First-principles data

Ga4TeSe3 (space group Cm), +0.8% uniaxial strain along [010] by vdW-DF-C09 → calculated E_g (direct) 0.723 eV
LaCu5 (space group F-43m) by SevenNet-0 (machine-learned potential) → Hill-averaged shear modulus G_H 9.33 GPa, aggregate Young's modulus Y (VRH) 27.10 GPa, elastic stiffness constant C11 109.2 GPa, elastic stiffness constant C12 88.72 GPa, elastic stiffness constant C44 8.76 GPa, ν_H 0.453
Ba2Sr2LiZn (space group Amm2) by BEEF-vdW (remark: doubtful: it includes the strain energy of another functional's geometry) → enthalpy of formation -0.07 eV/atom
Co2AgSb4 (space group R-3m) by LAK (remark: doubtful: it includes the strain energy of another functional's geometry) → enthalpy of formation 0.23 eV/atom
KLuTe2 (space group R-3m) by BEEF-vdW → bulk modulus B_0 29 GPa
Zr2SiC (space group P6_3/mmc) by RPA@r2SCAN → enthalpy of formation -0.84 eV/atom
Na4UO5 (space group I4/m) by hybrid DFT (HSE06) → calculated VBM–CBM gap 4.20 eV
CoNiGe2 (space group P21/m) by DFT-PBEsol → enthalpy of formation -0.23 eV/atom
1T-VSe2 by r2SCAN+D3(BJ) → DOS near E_F (about ±0.2 eV) 0.514 states/eV per atom, mean magnitude of the group velocity on the Fermi surface 1.739 10⁵ m/s, spin polarization near E_F 83.97 %, largest on-site spin moment 1.319 Bohr magnetons
Zr5S8 (space group R-3m) by GFN1-xTB (tight binding) (remark: doubtful: it relaxed to a cell whose proportions differ from the given one's by over 8%) → mean atomic volume 22.2 Å^3/atom
Si2C3 (space group C2/m), +2% [100] uniaxial strain by PET-MAD-S 1.6+D3(BJ) (machine-learned potential) → mean atomic volume 9.9 Å^3/atom
Cr2RhPt (space group Cmmm), at the lattice parameters of V2RhPt by DFT (r2SCAN) → net magnetization 1.41 μB per atom